{"formula": "amorphous Si0.8B0.2OxNy (N/(N+O) = 0.29)", "xc": "r²SCAN with HSE06's shift", "remark": "a learned potential made the glass", "computed optical band gap (Tauc) [eV]": 4.96, "refractive index at 633 nm": 1.614}
{"formula": "amorphous Sb21Ge13Ag5Se61", "xc": "r²SCAN with HSE06's shift", "remark": "a learned potential made the glass; this method failed a lab check: Tauc gap, between like materials", "computed optical band gap (Tauc) [eV]": 1.39}
{"formula": "amorphous Si0.91Sr0.09OxNy (N/(N+O) = 0.6)", "xc": "r²SCAN with HSE06's shift", "remark": "a learned potential made the glass", "computed optical band gap (Tauc) [eV]": 4.87, "refractive index at 633 nm": 1.806}
{"formula": "amorphous Si75B25 oxynitride with 62% N", "xc": "r²SCAN with HSE06's shift", "remark": "a learned potential made the glass", "computed optical band gap (Tauc) [eV]": 4.86, "refractive index at 633 nm": 1.797}
{"formula": "amorphous Si0.45Y0.29Al0.17B0.09O1.725", "xc": "r²SCAN with HSE06's shift", "remark": "a learned potential made the glass", "computed optical band gap (Tauc) [eV]": 6.52, "refractive index at 633 nm": 1.676}
{"formula": "amorphous Si72B28 oxide", "xc": "r²SCAN with HSE06's shift", "remark": "a learned potential made the glass", "computed optical band gap (Tauc) [eV]": 8.07, "refractive index at 633 nm": 1.469}
{"formula": "amorphous Zn40Si30W20Sn10 oxide", "xc": "r²SCAN with HSE06's shift", "remark": "a learned potential made the glass", "computed optical band gap (Tauc) [eV]": 4.25, "refractive index at 633 nm": 1.829}
{"formula": "amorphous Si38S33Se29", "xc": "r²SCAN with HSE06's shift", "remark": "a learned potential made the glass; this method failed a lab check: Tauc gap, between like materials", "computed optical band gap (Tauc) [eV]": 2.74}
{"formula": "amorphous Si0.62Y0.22Al0.16O1.81", "xc": "r²SCAN with HSE06's shift", "remark": "a learned potential made the glass", "computed optical band gap (Tauc) [eV]": 6.46, "refractive index at 633 nm": 1.624}
{"formula": "amorphous Zn0.48Ge0.3Ga0.12W0.1O1.56", "xc": "r²SCAN with HSE06's shift", "remark": "a learned potential made the glass", "computed optical band gap (Tauc) [eV]": 3.74, "refractive index at 633 nm": 1.894}
{"formula": "amorphous Si0.4Mg0.36Al0.24O1.52", "xc": "r²SCAN with HSE06's shift", "remark": "a learned potential made the glass", "computed optical band gap (Tauc) [eV]": 5.80, "refractive index at 633 nm": 1.586}
{"formula": "amorphous Ta0.52Nb0.28Ba0.2O2.2", "xc": "r²SCAN with HSE06's shift", "remark": "a learned potential made the glass", "computed optical band gap (Tauc) [eV]": 4.47, "refractive index at 633 nm": 2.047}